Mg3NiIn3Ge2(10-10) surface (space group P-62m), 18.8 Å thin film | DFT-LDA (remark: doubtful: it includes the strain energy of another functional's geometry) | surface energy 0.74 J/m²
Ga3B2P5 (space group R3m), Si-on-Ga substitution (Si_Ga) (site 3 of 3), 1 in every 9 substituted | r2SCAN meta-GGA | lattice constant a 3.587 Å | lattice constant c 44.58 Å | mean distance from the doped site to its 4 nearest neighbours 2.236 Å | change in volume per atom -1.043 %
MgInAlTe4 (space group I-4), Pb-on-In substitution (Pb_In), 1 in every 5 substituted | r2SCAN meta-GGA | lattice constant a 6.228 Å | lattice constant c 12.47 Å | mean distance from the doped site to its 4 nearest neighbours 3.014 Å | change in volume per atom 0.727 %
KNa2P (space group Pmmn), (100) surface, 14.7 Å film | TASK | ionization energy 2.82 eV
CuCdAlTe3 (space group Cm), Pb-on-Cu substitution (Pb_Cu), 1 in every 6 substituted | GAM (remark: doubtful: it includes the strain energy of another functional's geometry) | substitution energy 0.87 eV
Ti2Cr(101) surface (space group I4/mmm), 5.8 Å thin film | DFT (PBEsol) | surface energy 2.46 J/m²
ScAlO3, (010) film, about 8 Å thick (on the ordered crystal's own axes), with In for the outermost Sc | SOGGA | theoretical band gap 1.55 eV
MnIr2Al4, (0001)-oriented film, ≈13-Å-thick layer with the outermost Al substituted by Sn, indices in the ordered crystal's lattice basis | r2SCAN meta-GGA | work function 4.60 eV
In4GaAs3Sb2 (space group Cm), neutral As self-interstitial (As_i), supercell of 30 atoms | mBEEF | theoretical gap between filled and empty levels 0.000 eV
RuCuAl4, (100)-oriented film, thickness ≈ 12 Å, In substituted for the outermost Al | HISS | work function 4.16 eV
IrSbP(001) surface (space group P21/c), 11.5 Å thin film | TASK | work function 4.57 eV
Pt2S2SeTe (space group Cm), neutral Se antisite on the Te site (Se_Te) (site 2 of 2), 36-atom simulation cell, with respect to the elemental phases | HSE06 hybrid DFT (remark: doubtful: it includes the strain energy of another functional's geometry) | formation energy -0.13 eV